{"compound": "Sc2CoSb", "space_group": "P21/m", "method": "r²SCAN", "average net Bader charge per Sc atom [e]": 1.45, "average net Bader charge per Co atom [e]": -1.42, "average net Bader charge per Sb atom [e]": -1.49}
{"compound": "Ba3Co4Ga4", "space_group": "#121", "method": "r²SCAN", "free-carrier plasma frequency [eV]": 1.54, "root-mean-square Fermi velocity [×10⁵ m/s]": 1.77, "ρλ [×10⁻¹⁶ Ω m²]": 40.0, "minimum plasma energy ħω_p [eV]": 1.19, "ωp,max [eV]": 1.68, "resistivity scaling figure of merit ρλ for the best axis [×10⁻¹⁶ Ω m²]": 33.2}
{"compound": "AuZnAl4", "space_group": "#123", "method": "r²SCAN", "DOS at the Fermi level [per eV per atom]": 0.22}
{"compound": "Na4Ba2SrAs4", "space_group": "#71", "method": "r²SCAN+rVV10", "energy above hull (E_hull) [meV atom⁻¹]": 17, "atomization energy per atom [eV atom⁻¹]": 3.07, "ρ_calc [g/cm³]": 4.27}
{"compound": "NaCoZnH6", "space_group": "P312", "method": "r²SCAN shifted to the HSE06 gap", "ordinary refractive index at 589 nm": 2.04, "refractive index nc at 589 nm": 1.79}
{"compound": "CsHg(NO3)Cl2", "space_group": "#194", "method": "r²SCAN", "mean atoms-in-molecules (AIM) basin volume for Cs [Å^3]": 36.6, "mean atoms-in-molecules (AIM) basin volume for Hg [Å^3]": 22.7, "mean atoms-in-molecules (AIM) basin volume for N [Å^3]": 5.8, "mean atoms-in-molecules (AIM) basin volume for Cl [Å^3]": 29.4, "mean atoms-in-molecules (AIM) basin volume for O [Å^3]": 16.8}
{"compound": "LaAgZn2", "space_group": "#216", "method": "r²SCAN", "imaginary part of the interband dielectric function at 0.5 eV": 48, "imaginary part of the interband dielectric function at 0.75 eV": 34, "imaginary part of the interband dielectric function at 1 eV": 29, "imaginary part of the interband dielectric function at 1.25 eV": 49, "imaginary part of the interband dielectric function at 1.5 eV": 38, "imaginary part of the interband dielectric function at 2 eV": 14}
{"compound": "C11H14N2O3", "space_group": "#1", "method": "r²SCAN+rVV10", "effective mass of holes at 10° to the ac-plane normal [m₀]": 1.5, "hole effective mass mh* at 6° from [100] [m₀]": 11}
{"compound": "Rb2Mg3O4", "space_group": "#15", "method": "r²SCAN", "electron effective mass along a direction 11° from [001] [m₀]": 0.38, "me* along b [m₀]": 0.39, "effective mass of electrons at an angle of 11° to the normal of the (100) plane [m₀]": 0.40}
{"compound": "Hf4Ni7Ge6", "space_group": "#229", "method": "r²SCAN", "magnetisation μ0M [T]": 0.14, "Fermi-level spin polarization [%]": -21}
{"compound": "Y3Fe7Si2", "space_group": "#166", "method": "r²SCAN", "calculated Eg [eV]": 0.00}
{"compound": "Cs2BiSb2", "space_group": "#69", "method": "r²SCAN+rVV10", "electric field gradient (EFG) Vzz at bismuth nuclei [×10²¹ V/m²]": -73.5, "ηQ(Bi)": 0.25, "Bi quadrupolar coupling constant CQ (absolute value) [MHz]": 750, "highest pure quadrupole resonance frequency of bismuth [MHz]": 124, "electric field gradient (EFG) Vzz at antimony nuclei [×10²¹ V/m²]": -29.6, "ηQ(Sb)": 0.48}